Simulation summary

According to r²SCAN+D3(BJ), InAl3AsSb3 (Pm, No. 6) has a V/N of 28.6 Å3/atom.